## rhombohedral InGa$_6$P$_5$As$_2$ (R3m), -0.75% uniaxial strain along [11-20]
r²SCAN results
remark: without LO-TO splitting
highest zone-center phonon: 383 cm⁻¹